First-principles data

hydrogen adatom on Si-terminated NbSi2(10-12) bearing 9.8 preadsorbed Si atoms per square nanometre, surface cell area 1.53 nm²; RPBE//rev-vdW-DF2 (remark: the same calculation in rev-vdW-DF2 missed its lab check on clean surfaces); formation energy referenced to gas-phase H2: -0.37 eV; adsorption energy penalty vs. the clean surface (positive = weaker binding): -0.05 eV